First-principles data

ordered GeS0.25Se0.75 [Pm], +0.5% uniaxial strain along [001] by DFT-LDA (remark: doubtful) -> mh* (harmonic average over directions) 0.548 mₑ
LaY2ScO6 [R3] by r²SCAN -> mh* (harmonic average over directions) 1.716 mₑ
SnC [P63mc], +3% biaxial strain in the (0001) plane, other dimensions held by GGA-PBEsol -> mh* (harmonic average over directions) 0.152 mₑ, energy relative to the unstrained structure 28.03 meV atom⁻¹, mean in-plane stress σ∥ (positive = tensile) 9.151 GPa
YInAlGaO6 [R3], +1% biaxial strain in the (0001) plane by r²SCAN (remark: doubtful) -> mh* (harmonic average over directions) 2.071 mₑ
TiO2(B) [C2/m], +2.4% biaxial strain in the (010) plane by GFN1-xTB (tight binding) -> mh* (harmonic average over directions) 2.733 mₑ, energy relative to the unstrained structure 8.233 meV atom⁻¹, mean in-plane stress σ∥ (positive = tensile) 4.896 GPa [experiment: unstrained TiO2 (anatase, I41/amd): hole mass 0.8 m_e (298 K)]
ordered Ga1.5Al0.5O3 [Cm], +2% uniaxial strain along [010] by GLLB-SC (remark: doubtful) -> mh* (harmonic average over directions) 1.095 mₑ
ZnSnO3 [C2/m], +2% uniaxial strain along [010], other dimensions held by GGA-PBEsol (remark: doubtful) -> mh* (harmonic average over directions) 2.857 mₑ
ordered Hg0.5Mg0.5S [P3m1] by DFT-LDA -> mh* (harmonic average over directions) 0.281 mₑ, Hill shear modulus 12.63 GPa, isotropic Young's modulus in the Voigt–Reuss–Hill (VRH) scheme 35.68 GPa, stiffness matrix element C11 92.40 GPa, stiffness matrix element C12 65.35 GPa